First-principles data

We ran r²SCAN+rVV10 on Ti(OiPr)4 adsorbed on hydroxylated bixbyite In2O3(111), with 3.4 bridging OH per nm² (undissociated, 0.56 molecules/nm²) and found that its net Bader charge on the adsorbate is -0.08 e and its vacuum level shift on adsorption is -0.51 eV.

We ran rev-vdW-DF2 on SiH<sub>2</sub>CH<sub>3</sub> adsorbed on the Si-terminated (10-12) face of NbSi<sub>2</sub> after preadsorption of 7.8 CH<sub>3</sub>O species per nm² (supercell area of 1.53 nm²) (remark: the surface itself rearranges; an adsorbed state may be short-lived) and found that its net Bader charge on the adsorbate is -0.44 e, its work function change on adsorption is 0.06 eV and its highest harmonic wavenumber of the adsorbate is 3076 cm-1.

When COOH(ads) on Ir(211) with an initial acetylacetonate coverage of 1.6 per nm² (1.82 nm² cell, acac: acetylacetonate) is calculated with rev-vdW-DF2 (remark: the layer has a lower arrangement that the search missed; the search may have missed a lower arrangement of the layer), the net Bader charge on the adsorbate is -0.31 e, the work function change on adsorption is 0.07 eV and the highest harmonic wavenumber of the adsorbate is 3525 cm-1.

When O<sub>3</sub> on PF<sub>3</sub>-precovered Rh(111) (3.0 PF<sub>3</sub>/nm²) (supercell area of 1.01 nm²) is calculated with rev-vdW-DF2 (remark: an adsorbed state may be short-lived; only a state on top of the layer, and a chemisorbed one may have been missed; it may split as it lands), the net Bader charge on the adsorbate is -0.12 e, the work function change on adsorption is 0.40 eV and the highest harmonic wavenumber of the adsorbate is 1118 cm-1.

When SiCl on Si-terminated tetragonal WSi<sub>2</sub>(112) with 14.5 preadsorbed O atoms per nm² (supercell area of 1.24 nm²) is calculated with rev-vdW-DF2 (remark: the surface itself rearranges; the layer rearranges into a higher form than its reference, and a lower one may exist; the layer has a lower arrangement that the search missed; may include a further rebuilding of the surface), the net Bader charge on the adsorbate is -0.04 e, the work function change on adsorption is 0.05 eV and the highest harmonic wavenumber of the adsorbate is 558 cm-1.

We ran rev-vdW-DF2 on CH<sub>3</sub>CH<sub>2</sub>CH<sub>2</sub>CH<sub>2</sub> bound to the Si-terminated (210) face of HfSi (unit cell with b < c < a) and found that its net Bader charge on the adsorbate is -0.69 e, its work function change on adsorption (one adsorbate per 1.07 nm²) is -0.74 eV and its highest harmonic wavenumber of the adsorbate is 3000 cm-1.

We ran rev-vdW-DF2 on CoCp2 adsorbed on Co/Si-terminated CoSi(100) precovered with 2.6 N(CH3)2 per nm² (supercell area of 1.56 nm²) and found that its net Bader charge on the adsorbate is 0.10 e, its work function change on adsorption is -0.48 eV and its highest harmonic wavenumber of the adsorbate is 3152 cm-1.

When NH<sub>2</sub> on unpassivated IrO<sub>2</sub>(110) (undissociated, 0.83 molecules/nm²) is calculated with r²SCAN+rVV10 (remark: the thin slab distorts), the net Bader charge on the adsorbate is -0.11 e, the work function change on adsorption is -0.40 eV and the magnitude of the adsorbate's Hirshfeld spin moment is 0.39 μB.

We ran rev-vdW-DF2 on AlH(CH3)2 adsorbed on Al-terminated θ-CuAl2(001) precovered with 1.1 iPr-amd per nm² (1.83 nm² cell, iPr-amd: N,N'-diisopropylacetamidinate) and found that its net Bader charge on the adsorbate is -0.45 e, its work function change on adsorption is 0.14 eV and its highest harmonic wavenumber of the adsorbate is 3030 cm-1.

We ran rev-vdW-DF2 on RuCl2(CO)3 adsorbed on Ru(0001) precovered with 23.9 B per nm² (1.59 nm² cell) (remark: an adsorbed state may be short-lived; the search may have missed a lower arrangement of the layer) and found that its net Bader charge on the adsorbate is -0.56 e, its work function change on adsorption is -0.42 eV and its highest harmonic wavenumber of the adsorbate is 2071 cm-1.

We ran r²SCAN+rVV10 on Sn(NMe2)4 adsorbed on bare In0.5Ga0.5As(110) (undissociated, 0.51 molecules/nm²) (remark: partly dissociated, with a bond stretched by over 18%; the alloy is an ordered stand-in) and found that its net Bader charge on the adsorbate is -0.26 e and its vacuum level shift on adsorption is -0.67 eV.

We ran rev-vdW-DF2 on SiH<sub>3</sub> on Br-precovered Mo(321) (6.3 Br/nm²) (supercell area of 1.11 nm²) (remark: the layer rearranges into a higher form than its reference, and a lower one may exist) and found that its net Bader charge on the adsorbate is -0.49 e, its work function change on adsorption is 0.10 eV and its highest harmonic wavenumber of the adsorbate is 2091 cm-1.